Rb2TeBr4I2 (I4/m), neutral Te-on-I antisite, 36-atom cell by GAM => net μ$_{spin}$ per cell 1.002 μB, highest spin moment of any atom 0.390 μB
Lu$_{2}$CCl$_{2}$ (#166) by HSE06+D3 => calculated smallest valence-to-conduction band gap at the same k-point 1.912 eV, directionally averaged hole effective mass (harmonic mean) 0.948 m0
NiO$_{2}$ (#186), sheet, 3 layers by HSEsol => calculated band gap 2.75 eV
orthorhombic Ga$_{2}$Se$_{3}$, Cd substituting for Ga, 1 in 18 by LDA => calculated max. energy gap near E$_{F}$ 0.457 eV, calculated occupied-unoccupied gap 0.000 eV [measured: undoped Ga2Se3 (phase not stated): band gap = 2.0 eV]
CaAu2AgZn2 (P-3m1), (10-10) surface, 7.7 Å film by r²SCAN+SOC (remark: doubtful: it includes the strain energy of another functional's geometry) => surface energy γ 1.17 J/m2
Sr$_{2}$PdAg (#123), (110) surface, 10.6 Å film by HISS => E$_{vac}$ − E$_{F}$ 2.55 eV
MgRh$_{6}$Si$_{4}$ (#187), As substituting for Si (9-fold site), 1 in 12 by r2SCAN => a 7.016 Å, lattice constant c 3.644 Å, mean dopant–neighbour distance over the 9 closest atoms 2.510 Å, volume change per atom 0.703 %
LuNbO$_{4}$ (#141) by HSE06+BSE (remark: doubtful) => binding energy E$_{bind}$ of the lowest momentum-direct exciton 0.730 eV, lowest bright exciton energy 5.245 eV
YCuMnTe3 (Cmcm), Fe substituting for Mn, 1 in 6 by r2SCAN => density of states N(E) averaged over approximately E$_{F}$ ± 0.4 eV 0.119 states/eV per atom, spin polarization around the Fermi energy -27.80 %, net μ$_{spin}$ per cell 28.93 μB, highest spin moment of any atom 4.399 μB
Ag$_{2}$HgSiSSe$_{3}$ (#8), Te substituting for S, 1 in 4 by HSE06 => substitution energy E$_{sub}$ 0.60 eV
Nb2Pt3S6Se4 (P3m1), Cr substituting for Nb (next to 6 S), 1 in 6 by HSE06 => density of states N(E) averaged over approximately E$_{F}$ ± 0.4 eV 0.166 states/eV per atom, spin polarization around the Fermi energy -27.91 %, highest spin moment of any atom 2.874 μB
Mg2TiAu3 (P4/mmm), (110) surface, 8.9 Å film by HSE06 (remark: doubtful: it includes the strain energy of another functional's geometry) => surface energy γ 1.09 J/m2
MnSeF (#156), sheet, 4 layers by LDA+U => density of states N(E) averaged over approximately E$_{F}$ ± 0.2 eV 0.395 states/eV per atom, spin polarization around the Fermi energy 60.93 %, highest spin moment of any atom 4.303 μB
Nb$_{3}$As$_{2}$P (#44), (010) surface, 15.2 Å film by PBEsol => E$_{vac}$ − E$_{F}$ 4.65 eV
Zr$_{2}$NbCN$_{2}$ (#164), (11-20) surface, 9.6 Å film by r2SCAN => mean NN distance 2.161 Å, film thickness measured between the outermost atomic centers 8.177 Å, separation of the closest pair of atoms 2.050 Å
RhPt (#141) by HSE06 => calculated band gap 0.00 eV